r2SCAN molecular dynamics gives the recoil ejection of SiF from the surface of Si₀.₅Ge₀.₅(100)-(2×1) with one H on each dimer atom, then H replaced by F at 1.6 per nm² (kick along the outward normal to the group SiF as a whole, which has 1 Si-Si and 2 Si-Ge bonds to the surface and whose Si lies 1.55 Å below the highest atom, 1.22 nm² cell at 0 K, one trajectory after a recoil of 7.872 eV) a rise of the SiF (at 107.8 fs) of 3.51 Å, a rise of the SiF (at 136.3 fs) of 4.01 Å and a rise of the SiF (at 170.8 fs) of 4.51 Å.